Simulation summary

## Sc2Fe3Ge5 (#72)
DFT (PBE) results
formation energy per atom: -0.41 eV per atom